CCSD(T)//ωB97M-V gives the gas-phase reaction SbI3 + NH3 → SbI2(NH2) + HI (remark: not checked against measurements; the saddle lies below the separated products; the barrier from the reactants' complex may be much higher) a single-step enthalpy barrier at 298 K from separated reactants of 69.8 kJ/mol.

PW6B95-D3(BJ)//ωB97X-D3(BJ) gives the gas-phase protolysis MoH2Cp2 + HI → MoHCp2I + H2 (remark: the same calculation in ωB97M-V missed its lab check on activation energies) an enthalpy of the singlet transition state relative to the separated reactants at 298 K of 57.7 kJ/mol.

ωB97M(2)//PBE0-D3(BJ) predicts that the gas-phase reaction Al(CH3CH(CH2)CH3)2I → AlH(CH3CH(CH2)CH3)I + CH3C(CH2)CH3 (remark: the same calculation in ωB97M-V missed its lab check on main-group barriers; the saddle lies below the separated products) has a ΔH‡(298 K), single step of 111.7 kJ/mol.

r²SCAN-D4//PBE0-D3(BJ) predicts that the gas-phase reaction BH2F → BH + HF (remark: not checked against measurements; the saddle lies below the separated products) has a one-step activation enthalpy at 298 K of 477.0 kJ/mol.

CCSD(T)//PBE0-D3(BJ) predicts that the gas-phase reaction ZrCp2Me2 + NH3 → ZrCpMe2(NH2) + CpH (remark: not checked against measurements; the barrier from the reactants' complex may be much higher) has a single-step enthalpy barrier at 298 K from separated reactants of 158.0 kJ/mol.

r²SCAN-D4//ωB97X-D3(BJ) gives the gas-phase reaction Si(CH3)3(OCH3) + HOSiH2OSiH2OH → Si(CH3)3(OSiH2OSiH2OH) + CH3OH (second reactant: a molecular model of a pair of neighbouring silanols; surface modeled: silica) (remark: not checked against measurements; a proton relay through the neighboring OH wasn't searched, and can be far lower) an enthalpy of the singlet transition state relative to the separated reactants at 298 K of 85.1 kJ/mol.

PW6B95-D3(BJ)//ωB97X-D3(BJ) gives the gas-phase oxidative addition Rh(acac) + N2H4 → Rh(acac)(NH2)2 (acac: acetylacetonate) (remark: the same calculation in ωB97M-V missed its lab check on activation energies; a ground state's spin is unsure) a transition-state enthalpy relative to the separated reactants at 298 K for the triplet pathway of 5.0 kJ/mol.

ωB97M-V//ωB97X-D3(BJ) gives the ligand redistribution RhCl(CO)2(g) + SiH2I2(g) → RhI(CO)2(g) + SiH2ClI(g) (remark: not checked against measurements; the saddle lies below the separated products) an enthalpy of the singlet transition state relative to the separated reactants at 298 K of -61.7 kJ/mol.

ωB97M(2)//PBE0-D3(BJ) predicts that the gas-phase reaction Al(OEt)3 → Al(OH)(OEt)2 + C2H4 (remark: not checked against measurements) has a one-step activation enthalpy at 298 K of 265.8 kJ/mol.

PBE0-D3(BJ)//ωB97X-D3(BJ) predicts that the gas-phase protolysis WOCl4 + H2O2 → WO(OOH)Cl3 + HCl (remark: the same calculation in ωB97M-V missed its lab check on activation energies) has an enthalpy of the singlet transition state relative to the separated reactants at 298 K of 15.5 kJ/mol.

rev-vdW-DF2//PBE0-D3(BJ) gives the gas-phase reaction Ni(CH2CHCH2)2 → Ni + CH2CHCH2CH2CHCH2 (remark: the same calculation in ωB97M-V missed its lab check on main-group barriers; the saddle lies below the separated products; the products need a change of spin) a ΔH‡(298 K), single step of 117.0 kJ/mol.

ωB97M(2)//PBE0-D3(BJ) predicts that the gas-phase reaction OsCp2 + H2O → OsCp(OH) + CpH (remark: not checked against measurements; the saddle lies below the separated products; the barrier from the reactants' complex may be much higher) has a single-step enthalpy barrier at 298 K from separated reactants of 225.8 kJ/mol.

PBE0-D3(BJ)//ωB97X-D3(BJ) gives the ligand redistribution IrH(CO)4(g) + Al(CH3)3(g) → Ir(CH3)(CO)4(g) + AlH(CH3)2(g) (remark: not checked against measurements) an enthalpy of the singlet transition state relative to the separated reactants at 298 K of 173.6 kJ/mol.

ωB97M-V//ωB97X-D3(BJ) gives the gas-phase abstraction reaction of H atoms with Ga(C2H5)3 to give Ga(CH3CH)(C2H5)2 and H2 (remark: this method missed its lab check on activation energies) an activation enthalpy ΔH‡ at 298 K for the doublet pathway from isolated reactants of 19.5 kJ/mol.

r²SCAN-D4//PBE0-D3(BJ) predicts that the gas-phase reaction TeH(iBu) → TeH2 + Me2C=CH2 (remark: not checked against measurements) has a one-step activation enthalpy at 298 K of 186.3 kJ/mol.

r²SCAN-D4//PBE0-D3(BJ) gives the gas-phase reaction SiH(NMe2)3 + H2O → SiH(NMe2)2(OH) + HNMe2 (remark: not checked against measurements; the barrier from the reactants' complex may be much higher) a single-step enthalpy barrier at 298 K from separated reactants of 54.6 kJ/mol.

ωB97M(2)//PBE0-D3(BJ) gives the gas-phase reaction SiBr(CH3)3 → Si(CH2)(CH3)2 + HBr (remark: the same calculation in ωB97M-V missed its lab check on main-group barriers; the saddle lies below the separated products) a ΔH‡(298 K), single step of 305.1 kJ/mol.

CCSD(T)//ωB97M-V gives the gas-phase reaction CH2ICHO → CH2CO + HI (remark: the same calculation in ωB97M-V missed its lab check on main-group barriers) a ΔH‡(298 K), single step of 218.4 kJ/mol.

r²SCAN-D4//ωB97X-D3(BJ) predicts that the ligand redistribution SiHCl3(g) + AlCl3(g) → SiCl4(g) + AlHCl2(g) (remark: not checked against measurements) has an enthalpy of the singlet transition state relative to the separated reactants at 298 K of 75.0 kJ/mol.

PBE0-D3(BJ) gives the gas-phase reaction SiH3(NsBu2) + H2O → SiH2(NsBu2)(OH) + H2 (remark: not checked against measurements; the barrier from the reactants' complex may be much higher) a single-step enthalpy barrier at 298 K from separated reactants of 121.8 kJ/mol and an activation entropy at 298 K and 1 bar for a single step, relative to separated reactants of -164 J/(mol K).

ωB97M-V//PBE0-D3(BJ) gives the gas-phase reaction Rh(C5Me5)(cod) + H2 → RhH(cod) + C5Me5H (cod: 1,5-cyclooctadiene) (remark: not checked against measurements; the saddle lies below the separated products; oxidative addition wasn't searched) a single-step enthalpy barrier at 298 K from separated reactants of 184.2 kJ/mol, a Δ‡G (one step, 298 K, 1 bar, from separated reactants) of 220 kJ/mol, a Δ‡G (one step, 500 K, 1 bar, from separated reactants) of 246 kJ/mol and a Δ‡G (one step, 700 K, 1 bar, from separated reactants) of 273 kJ/mol.

PW6B95-D3(BJ)//ωB97X-D3(BJ) predicts that the gas-phase ligand exchange MoO2Cl2 + Al(CH3)3 → MoO2(CH3)Cl + Al(CH3)2Cl (remark: not checked against measurements) has an enthalpy of the singlet transition state relative to the separated reactants at 298 K of -43.3 kJ/mol.

r²SCAN-D4//ωB97X-D3(BJ) gives the gas-phase conversion of BCl3 to BCl2OCH(CH3)2 via protonolysis by CH3CH(CH3)OH with release of HCl (remark: the same calculation in ωB97M-V missed its lab check on activation energies) an enthalpy of the singlet transition state relative to the separated reactants at 298 K of 2.1 kJ/mol.

CCSD(T)//ωB97M-V predicts that the gas-phase reaction Se(OiPr)2 + NH3 → Se(NH2)(OiPr) + iPrOH (remark: not checked against measurements; the barrier from the reactants' complex may be much higher) has a single-step enthalpy barrier at 298 K from separated reactants of 142.5 kJ/mol.

r²SCAN-D4//PBE0-D3(BJ) predicts that the gas-phase reaction Ti(iPr)(NMe2)3 → TiH(NMe2)3 + propene (remark: not checked against measurements) has a one-step activation enthalpy at 298 K of 139.9 kJ/mol.

CCSD(T)//ωB97X-D3(BJ) predicts that the gas-phase abstraction reaction of H atoms with SiH2I2 to give SiH2I and HI (remark: the same calculation in ωB97M-V missed its lab check on activation energies; its basis overbinds saddles with such heavy atoms, so the barrier is probably too low) has an activation enthalpy ΔH‡ at 298 K for the doublet pathway from isolated reactants of 16.0 kJ/mol.

PBE0-D3(BJ) predicts that the gas-phase reaction Ga(iPr)3 → GaH(iPr)2 + propene (remark: the same calculation in ωB97M-V missed its lab check) has a one-step activation enthalpy at 298 K of 130.1 kJ/mol and a ΔS^‡ for one step at 298 K, 1 bar of -10 J/(mol K).

ωB97M(2)//PBE0-D3(BJ) gives the gas-phase reaction VO(OiPr)3 + NH3 → VO(NH2)(OiPr)2 + iPrOH (remark: not checked against measurements; the barrier from the reactants' complex may be much higher) a single-step enthalpy barrier at 298 K from separated reactants of 76.0 kJ/mol.

r²SCAN+rVV10//ωB97M-V predicts that the gas-phase reaction AlH2(hfac) → Al(hfac) + H2 (hfac: hexafluoroacetylacetonate) (remark: the same calculation in ωB97M-V missed its lab check on main-group barriers) has a ΔH‡(298 K), single step of 298.0 kJ/mol.

r²SCAN-D4//ωB97X-D3(BJ) predicts that gas-phase silyl group transfer between ZnCl2 and Si2H6 producing Zn(SiH3)Cl and SiH3Cl (remark: not checked against measurements) has an enthalpy of the singlet transition state relative to the separated reactants at 298 K of 100.3 kJ/mol.

r²SCAN-D4//PBE0-D3(BJ) predicts that the gas-phase reaction RuCp2 + H2 → RuCpH + CpH (remark: not checked against measurements; the saddle lies below the separated products; oxidative addition wasn't searched) has a single-step enthalpy barrier at 298 K from separated reactants of 182.2 kJ/mol.

PBE0-D3(BJ)//ωB97X-D3(BJ) predicts that the gas-phase abstraction reaction of Cl atoms with Ga(CH3)3 to give Ga(CH2)(CH3)2 and HCl (remark: the same calculation in ωB97M-V missed its lab check on activation energies; the saddle lies below the separated products) has an activation enthalpy ΔH‡ at 298 K for the doublet pathway from isolated reactants of -46.1 kJ/mol.